Calculated properties

Formula & Case & Method & Remark & Weakening of adsorption relative to the clean surface (positive if weaker) [eV] \\
\hline
MoI4 adsorbed on Si-terminated Mo3Si(110) precovered with 7.4 CH3 per nm² & 1.35 nm² cell & r2SCAN+rVV10//rev-vdW-DF2 & the same calculation in rev-vdW-DF2 missed its lab check on clean surfaces; it may split as it lands; the layer has a lower arrangement that the search missed; it binds differently on the clean surface & 3.20 \\